Computed values

ZrIrCoAl (F-43m), +2.4% biaxial strain in the (001) plane | vdW-DF-cx | V/N: 15.2 Å³/atom